With LAK on r²SCAN geometries, we obtain for an O atom (bonded to 2 In, 1 Ga and 1 Zn at 1.86 to 2.59 Å) in amorphous-phase InGaZnO4 (melt-quench model no. 7, without defects) (remark: such values missed their lab check; a learned potential made the glass) a ¹⁷O quadrupole coupling C_Q (eQV_zz/h) of -2.02 MHz.